Calculations on the (10-10) surface of wurtzite GaSb (P63mc) (3.8 Å film) with DFT-PBEsol (remark: doubtful: it includes the strain energy of another functional's geometry) yield a surface energy of 0.43 J/m².

With PET-OMAD-S (machine-learned potential), we obtain for ordered Si0.5Sn0.375Ge0.125 (P-43m, no. 215) a shear modulus (Hill average) of 31.97 GPa, a Young's modulus (Hill average) of 81.74 GPa, a highest zone-centre vibration of the computed cell of 356.8 cm⁻¹, an energy of mixing from SiGe and SiSn in the F-43m structure of 19.05 meV/atom, a Poisson's ratio (Hill average) of 0.278 and a Vickers hardness (empirical estimate) of 4.828 GPa.